We ran optB88-vdW on a neutral Se-on-Sn antisite defect (Se_Sn) (site 2 of 3) in ordered Sn0.375Ge0.625Se0.375Te0.625 (Pm) (32-atom cell, from the pure elements) (remark: doubtful: it includes the strain energy of another functional's geometry) and found that its E_f is 0.91 eV.